AlGa2AsSb2 in P21
functional: r2SCAN0
remark: doubtful
theoretical max. energy gap near E_F: 1.531 eV
theoretical gap between the highest occupied and lowest unoccupied levels: 1.531 eV

NiAs-type BiNi
functional: rev-vdW-DF2
electronic density of states near the Fermi level (within about 0.4 eV): 0.635 states/eV per atom